First-principles data

We ran HSE06+D3(BJ) on ZrTaSnS6 [P3m1] and found that its elastic stiffness coefficient c33 is 55.97 GPa, its elastic stiffness coefficient c44 is 17.54 GPa and its VRH Poisson's ratio is 0.225.

We ran DFT (PBEsol) on SrLaAg2Ge2 [P-3m1] (remark: doubtful: it relaxed to a cell whose proportions differ from the given one's by over 8%) and found that its elastic stiffness coefficient c33 is 62.35 GPa, its elastic stiffness coefficient c44 is 32.05 GPa, its VRH Poisson's ratio is 0.268, its polycrystalline longitudinal sound velocity is 3.902 km/s, its S-wave velocity of the polycrystalline material is 2.198 km/s and its Debye temperature (elastic) is 253.1 K.

We ran r2SCAN meta-GGA on AuRhTe2 [R-3m] and found that its elastic stiffness coefficient c33 is 231.7 GPa, its elastic stiffness coefficient c44 is 8.28 GPa, its VRH Poisson's ratio is 0.378, its polycrystalline longitudinal sound velocity is 3.502 km/s, its S-wave velocity of the polycrystalline material is 1.552 km/s and its Debye temperature (elastic) is 173.8 K.

We ran DFT (PBEsol) on CaScNi2As2 [P-3m1] and found that its elastic stiffness coefficient c33 is 89.29 GPa, its elastic stiffness coefficient c44 is 43.91 GPa, its orientationally averaged unscreened plasma frequency is 3.529 eV, its intraband plasma frequency ωp (E ∥ ab) is 4.147 eV, its unscreened plasma frequency along c is 1.723 eV and its bulk resistivity × MFP, directional mean is 16.70 10⁻¹⁶ Ω m².

We ran r2SCAN meta-GGA on tetragonal zirconia and found that its elastic stiffness coefficient c33 is 309.8 GPa, its elastic stiffness coefficient c44 is 29.89 GPa, its VRH Poisson's ratio is 0.331, its polycrystalline longitudinal sound velocity is 6.948 km/s, its S-wave velocity of the polycrystalline material is 3.495 km/s and its Debye temperature (elastic) is 519.9 K. In experiments on it, the Poisson's ratio is 0.32 (tetragonal, ceramic). In experiments on ZrO2 (phase not stated), the longitudinal speed of sound is 7020 m/s (ceramic, sample density 5.70 g/cm3) and the transverse speed of sound is 3660 m/s (ceramic, sample density 5.70 g/cm3).

When ScInTe2 [P63/mmc] is calculated with DFT-LDA, the elastic stiffness coefficient c33 is 83.11 GPa, the elastic stiffness coefficient c44 is 31.98 GPa, the VRH Poisson's ratio is 0.237, the polycrystalline longitudinal sound velocity is 3.550 km/s, the S-wave velocity of the polycrystalline material is 2.084 km/s and the Debye temperature (elastic) is 225.6 K.

When Sc2PdAl3 [R-3m] is calculated with DFT (PBEsol), the elastic stiffness coefficient c33 is 224.1 GPa, the elastic stiffness coefficient c44 is 66.28 GPa, the VRH Poisson's ratio is 0.237, the polycrystalline longitudinal sound velocity is 6.714 km/s, the S-wave velocity of the polycrystalline material is 3.941 km/s and the Debye temperature (elastic) is 503.8 K.

When YGeTe [P4/nmm] is calculated with DFT (PBEsol), the elastic stiffness coefficient c33 is 99.06 GPa, the elastic stiffness coefficient c44 is 34.08 GPa, the orientationally averaged unscreened plasma frequency is 5.185 eV, the intraband plasma frequency ωp (E ∥ ab) is 5.899 eV, the unscreened plasma frequency along c is 3.323 eV and the bulk resistivity × MFP, directional mean is 13.83 10⁻¹⁶ Ω m².

We ran HSE06 hybrid DFT on Ta4AlGe [I422] and found that its elastic stiffness coefficient c33 is 352.7 GPa, its elastic stiffness coefficient c44 is 167.2 GPa, its VRH Poisson's ratio is 0.259, its polycrystalline longitudinal sound velocity is 5.217 km/s, its S-wave velocity of the polycrystalline material is 2.975 km/s and its Debye temperature (elastic) is 384.1 K.

We ran BEEF-vdW on MgThBr6 [P-31m] and found that its elastic stiffness coefficient c33 is 52.98 GPa, its elastic stiffness coefficient c44 is 1.51 GPa, its highest phonon frequency at q = 0 for the cell used in the calculation is 271.1 cm⁻¹ and its VRH Poisson's ratio is 0.298.

When YPd6Si [P4/mmm] is calculated with DFT (PBEsol), the elastic stiffness coefficient c33 is 225.6 GPa, the elastic stiffness coefficient c44 is 78.10 GPa and the VRH Poisson's ratio is 0.370.

When SrPt3In2 [P6/mmm] is calculated with rev-vdW-DF2, the elastic stiffness coefficient c33 is 246.6 GPa, the elastic stiffness coefficient c44 is 48.07 GPa, the VRH Poisson's ratio is 0.295, the polycrystalline longitudinal sound velocity is 3.951 km/s, the S-wave velocity of the polycrystalline material is 2.131 km/s and the Debye temperature (elastic) is 255.5 K.

We ran DFT (PBEsol) on YNi2Al [P63/mmc] and found that its elastic stiffness coefficient c33 is 123.1 GPa, its elastic stiffness coefficient c44 is 39.38 GPa, its VRH Poisson's ratio is 0.295, its polycrystalline longitudinal sound velocity is 5.182 km/s, its S-wave velocity of the polycrystalline material is 2.793 km/s and its Debye temperature (elastic) is 367.6 K.

When Mg2YSi2 [P4/mmm] is calculated with HSE06 hybrid DFT, the elastic stiffness coefficient c33 is 201.9 GPa, the elastic stiffness coefficient c44 is 32.31 GPa, the VRH Poisson's ratio is 0.238, the polycrystalline longitudinal sound velocity is 6.538 km/s, the S-wave velocity of the polycrystalline material is 3.832 km/s and the Debye temperature (elastic) is 465.3 K.

We ran DFT (PBEsol) on AlPbO3 [P-31m] and found that its elastic stiffness coefficient c33 is 113.1 GPa, its elastic stiffness coefficient c44 is 13.06 GPa and its VRH Poisson's ratio is 0.319.

When ordered MgS0.6Se0.4 [I-4m2] is calculated with DFT (PBEsol), the elastic stiffness coefficient c33 is 63.70 GPa, the elastic stiffness coefficient c44 is 24.83 GPa, the VRH Poisson's ratio is 0.359, the polycrystalline longitudinal sound velocity is 5.387 km/s, the S-wave velocity of the polycrystalline material is 2.529 km/s and the Debye temperature (elastic) is 294.0 K.

We ran HSE06 hybrid DFT on La2InGe [P4/mmm] and found that its elastic stiffness coefficient c33 is 74.77 GPa, its elastic stiffness coefficient c44 is 22.44 GPa, its VRH Poisson's ratio is 0.299, its polycrystalline longitudinal sound velocity is 3.677 km/s, its S-wave velocity of the polycrystalline material is 1.969 km/s and its Debye temperature (elastic) is 215.2 K.

When Ba2ZnCu [P4/mmm] is calculated with DFT (PBEsol), the elastic stiffness coefficient c33 is 42.50 GPa, the elastic stiffness coefficient c44 is 14.70 GPa, the orientationally averaged unscreened plasma frequency is 4.791 eV, the intraband plasma frequency ωp (E ∥ ab) is 4.779 eV, the unscreened plasma frequency along c is 4.814 eV and the bulk resistivity × MFP, directional mean is 10.68 10⁻¹⁶ Ω m².

When ordered In0.25Ga0.5Al0.25Sb [I-4] is calculated with DFT (PBEsol), the elastic stiffness coefficient c33 is 74.57 GPa, the elastic stiffness coefficient c44 is 35.12 GPa, the VRH Poisson's ratio is 0.267, the estimated Vickers hardness (empirical correlation) is 4.156 GPa, the polycrystalline longitudinal sound velocity is 4.046 km/s and the S-wave velocity of the polycrystalline material is 2.281 km/s.

When La5YIn2N2 [I4/mmm] is calculated with DFT (PBEsol), the elastic stiffness coefficient c33 is 142.2 GPa, the elastic stiffness coefficient c44 is 46.78 GPa, the VRH Poisson's ratio is 0.238, the polycrystalline longitudinal sound velocity is 4.484 km/s, the S-wave velocity of the polycrystalline material is 2.629 km/s and the Debye temperature (elastic) is 295.7 K.

When Mg3Au4Zn [P4/mmm] is calculated with DFT (PBEsol), the elastic stiffness coefficient c33 is 108.8 GPa, the elastic stiffness coefficient c44 is 59.18 GPa, the VRH Poisson's ratio is 0.369, the polycrystalline longitudinal sound velocity is 3.495 km/s, the S-wave velocity of the polycrystalline material is 1.590 km/s and the Debye temperature (elastic) is 208.4 K.

When MgLi2SiTe4 [I-42m] is calculated with DFT (PBEsol), the elastic stiffness coefficient c33 is 33.56 GPa, the elastic stiffness coefficient c44 is 10.56 GPa, the VRH Poisson's ratio is 0.344, the polycrystalline longitudinal sound velocity is 3.231 km/s, the S-wave velocity of the polycrystalline material is 1.574 km/s and the Debye temperature (elastic) is 170.2 K.

When Sc2GaAlN4 [P4mm] is calculated with DFT (PBEsol), the elastic stiffness coefficient c33 is 403.8 GPa, the elastic stiffness coefficient c44 is 181.2 GPa, the VRH Poisson's ratio is 0.212, the polycrystalline longitudinal sound velocity is 9.244 km/s, the S-wave velocity of the polycrystalline material is 5.589 km/s and the Debye temperature (elastic) is 850.4 K.

We ran DFT (PBEsol) on RbKPtF6 [P312] and found that its elastic stiffness coefficient c33 is 15.86 GPa, its elastic stiffness coefficient c44 is 7.88 GPa, its VRH Poisson's ratio is 0.323, its polycrystalline longitudinal sound velocity is 2.582 km/s, its S-wave velocity of the polycrystalline material is 1.319 km/s and its Debye temperature (elastic) is 161.2 K.